Crystal	System	Theory	Remark	Stable charge with the Fermi level at the VBM of amorphous ZrO2 [e]	Stable charge with the Fermi level at the CBM of amorphous ZrO2 [e]
an O vacancy near the interface of amorphous ZrO2 on amorphous Al2O3	2.0 Å into the amorphous Al2O3 from interface 2, at a site bonded to 3 Al + 1 Zr	HSE06	one site in one model; shallow levels aren't counted; includes a wider rearrangement of the stack; a lower structure may be missing	2	0.00